Hg₂BeTe₃ (#9) was studied in hybrid DFT (HSE06), where its calculated lowest direct bandgap equals 1.17 eV.

Experimentally, BaTa2O6 (tetragonal, P4/mbm) has a band gap of 3.8 eV. Within hybrid DFT (HSE06), BaTa2O6 (P-31m) is found to have a calculated lowest direct bandgap of 6.13 eV.

SbB3O6 (C2) was studied in hybrid DFT (HSE06), where its calculated lowest direct bandgap equals 5.85 eV and its calculated band gap including spin-orbit coupling equals 5.29 eV.

In the lab, NaGaO2 (Pna21) shows a density of 3.91 g/cm³ (β-NaFeO2 type). Within hybrid DFT (HSE06), NaGaO₂ (#33) is found to have a calculated lowest direct bandgap of 4.65 eV, a calculated band gap including spin-orbit coupling of 4.65 eV, a crystallographic density D_x of 3.91 g/cm³ and an energy relative to competing phases of -136 meV/atom.

Within r2SCAN+rVV10, ordered Mg₀.₇₅Cd₀.₂₅Se (#121) is found to have a calculated lowest direct bandgap of 2.64 eV.

Within hybrid DFT (HSE06), orthorhombic perovskite ScAlO₃ is found to have a calculated lowest direct bandgap of 6.74 eV.

Within hybrid DFT (HSE06), stillwellite-type PrGeBO₅ (#144) (remark: 4f levels left out) is found to have a calculated lowest direct bandgap of 6.09 eV and a calculated band gap including spin-orbit coupling of 6.05 eV.

Within r2SCANh, Y₂(CN₂)₃ (#12) is found to have a calculated lowest direct bandgap of 3.67 eV, a crystallographic density D_x of 3.54 g/cm³ and an energy relative to competing phases of -216 meV/atom.

Within hybrid DFT (HSE06), MgBe4Te5 (I-4m2) is found to have a calculated lowest direct bandgap of 2.75 eV and a calculated band gap including spin-orbit coupling of 2.38 eV.

Within hybrid DFT (HSE06), Cu2MgSiTe3S (Cm) is found to have a calculated lowest direct bandgap of 1.78 eV, a crystallographic density D_x of 4.85 g/cm³ and an energy relative to competing phases of 51 meV/atom.

KHg(OCN)₃ (#62) was studied in hybrid DFT (HSE06), where its calculated lowest direct bandgap equals 4.91 eV and its calculated band gap including spin-orbit coupling equals 4.76 eV.

Within hybrid DFT (HSE06), SrGaH₅ (#62) is found to have a calculated lowest direct bandgap of 4.73 eV and a calculated band gap including spin-orbit coupling of 4.60 eV.

Ag₂ZrF₇ (#15) was studied in hybrid DFT (HSE06), where its calculated lowest direct bandgap equals 0.92 eV.

Within hybrid DFT (HSE06), AgIn₃As₂Te₂ (#115) is found to have a calculated lowest direct bandgap of 0.42 eV.

Experimentally, InSe (hexagonal layered) has a smallest direct gap of 1.4 eV. Experimentally, InSe (γ, R3m) has a band gap of 1.25 eV (single crystal, 298 K, PL peak energy, exfoliated multilayer flake about 20 nm thick, photoluminescence). Within hybrid DFT (HSE06), InSe (#166) is found to have a calculated lowest direct bandgap of 1.11 eV and a calculated band gap including spin-orbit coupling of 1.08 eV.

Within hybrid DFT (HSE06), CuAlTeS (I212121) is found to have a calculated lowest direct bandgap of 1.85 eV, a calculated band gap including spin-orbit coupling of 1.73 eV, a crystallographic density D_x of 4.53 g/cm³ and an energy relative to competing phases of 66 meV/atom.